Simulation summary

An O atom (bonded to 2 In and 2 Zn; 2.82 Å from the defect) at interstitial H (charge -1; as H on metal; nearest metals Zn at 1.6 Å, In at 1.8 Å, Zn at 2.3 Å, Zn at 3.3 Å and In at 3.4 Å) in amorphous In-Zn oxide (In:Zn = 1:2) was studied in r²SCAN (remark: not checked against measurements; a learned potential made the glass; usually not the lowest form at this charge; without the cell's charged background, about 0.2 eV higher per unit of positive charge; with the core hole its sign may differ), where its initial-state chemical shift of the O 1s binding energy from its mean in the defect-free film equals 0.07 eV and its initial-state O 1s core-level shift (CLS) from the same atom's binding energy in the pristine structure equals -0.10 eV.
Within r²SCAN+rVV10, one NH3 molecule in SiOₓ glass (x = 1.75, simulated as Si₄₀O₇₀) (at rest in the deepest energy well of a single cell, centered 2.69 Å from the closest atom of the undisturbed matrix, with a closest contact of 2.46 Å between N and Si) (remark: the glass is a bond-switching model) is found to have a harmonic vibrational frequency of the guest's 7th highest mode with the glass atoms frozen of 520 cm^-1, a harmonic vibrational frequency of the guest's 8th highest mode with the glass atoms frozen of 500 cm^-1, a harmonic vibrational frequency of the guest's 9th highest mode with the glass atoms frozen of 190 cm^-1, a harmonic vibrational frequency of the guest's 10th highest mode with the glass atoms frozen of 180 cm^-1 and a harmonic vibrational frequency of the guest's 11th highest mode with the glass atoms frozen of 140 cm^-1.
Within r²SCAN, Si on Hf's site next to Ti on Hf's site in monoclinic HfO2 [P21/c] (charge -1, C1 symmetry, local vibrational mode: the 2nd highest of 3, mainly a stretch of O-Si) (remark: its lab check passed, but had no case like this) is found to have a harmonic vibrational frequency of 878 cm^-1, an ω_harm (defect ²⁸Si → ³⁰Si) of 873 cm^-1 and an ω_harm (¹⁶O→¹⁸O, one O at 1.65 Å from defect Si) of 847 cm^-1.
Within r²SCAN-D4//ωB97X-D3(BJ), the gas-phase dissociative ionization e⁻ + YCl3(PMe3) → YCl3⁺ + PMe3 + 2 e⁻ (remark: not checked against measurements) is found to have a thermochemical threshold Eth(0 K) of 11.81 eV.